Simulation summary

formula  case  functional  remark  highest minus lowest initial-state O 1s core-level shift (CLS) among like atoms [eV]
hydroxylated α-Al2O3(0001), with 15.3 bridging OH per nm²  surface O atom (bonded to 2 Al, and to Hf of the adsorbate; level with the adsorbate-free surface's top heavy atom; one of 3 alike) beside the adsorbed product of the step O-H* + (O)2HfCl2* → (O)3HfCl* + HCl (earlier: HfCl4 binds at O-H and loses Cl as HCl, then the grafted group loses Cl as HCl to another O-H), coverage 0.73 per nm²  r2SCAN on r2SCAN+rVV10 geometries  the product may have lower forms  0.16